a 6-atom Mg cluster on Si(111), with one CH3 on each top Si atom, lowest form found, unreacted with the surface / r2SCAN+rVV10 (remark: this method missed its lab check; a larger cell may hold a lower, longer shape; the heaped form may be barely stable, or a saddle) / binding energy per atom relative to isolated adatoms (positive = bound) 0.44 eV / energy to remove one atom from the cluster as an isolated adatom 0.54 eV / ΔE per atom relative to bulk metal 1.27 eV / binding energy per atom relative to free atoms (positive = bound) 0.55 eV / fragmentation energy into adsorbed clusters of 4 and 2 atoms 0.84 eV / fragmentation energy into adsorbed clusters of 3 and 3 atoms 1.29 eV
1T-HfS2-monolayer-supported Nb4 cluster, lowest total energy among the structures sampled, no cluster-surface reaction / HSE06+D3(BJ)//r2SCAN+rVV10 (remark: the same calculation in r2SCAN+rVV10 missed its lab check; rests on an intact structure that is metastable against reacting with the surface; the program warned about an electronic state) / binding energy per atom relative to isolated adatoms (positive = bound) 0.23 eV / binding energy per atom relative to free atoms (positive = bound) 4.91 eV / fragmentation energy into adsorbed clusters of 2 and 2 atoms 1.08 eV
4-atom Sb cluster on the bare InP(110) surface, lowest total energy among the structures sampled, no cluster-surface reaction / r2SCAN+rVV10 (remark: this method missed its lab check) / binding energy per atom relative to isolated adatoms (positive = bound) 0.80 eV / energy to remove one atom from the cluster as an isolated adatom 1.54 eV / binding energy per atom relative to free atoms (positive = bound) 2.82 eV / fragmentation energy into adsorbed clusters of 2 and 2 atoms 1.84 eV
a 4-atom Al cluster on monolayer 1T-SnS2, lowest form found, unreacted with the surface / DFT (PBEsol) (remark: the same calculation in r2SCAN+rVV10 missed its lab check; the intact adatom is only metastable; rests on an intact structure that is metastable against reacting with the surface; the flat form isn't level) / binding energy per atom relative to isolated adatoms (positive = bound) 0.38 eV / energy to remove one atom from the cluster as an isolated adatom 1.12 eV
Mg_4 cluster on uncovered β-Si3N4(0001), lowest total energy among the structures sampled, no cluster-surface reaction / rev-vdW-DF2 (remark: the same calculation in r2SCAN+rVV10 missed its lab check; the intact adatom is only metastable; the surface is metastable, as it has a lower form) / binding energy per atom relative to isolated adatoms (positive = bound) 0.09 eV
5-atom W cluster on the bare IrO2(110) surface, lowest total energy among the structures sampled, no cluster-surface reaction / r2SCAN+rVV10 (remark: this method missed its lab check; may include a change of the surface itself; rests on an intact structure that is metastable against reacting with the surface; the thin slab distorts) / binding energy per atom relative to isolated adatoms (positive = bound) 0.37 eV
1T-PtSe2-monolayer-supported Sn5 cluster, lowest total energy among the structures sampled, no cluster-surface reaction / rev-vdW-DF2 (remark: the same calculation in r2SCAN+rVV10 missed its lab check) / binding energy per atom relative to isolated adatoms (positive = bound) 0.90 eV / energy to remove one atom from the cluster as an isolated adatom 1.22 eV / fragmentation energy into adsorbed clusters of 3 and 2 atoms 1.66 eV
a 4-atom Sn cluster on TiN(111), with a full layer of F in the places of the next N, lowest form found, unreacted with the surface / RPBE (remark: the same calculation in r2SCAN+rVV10 missed its lab check; rests on an intact structure that is metastable against reacting with the surface; an idealized termination) / binding energy per atom relative to isolated adatoms (positive = bound) 1.99 eV / energy to remove one atom from the cluster as an isolated adatom 3.11 eV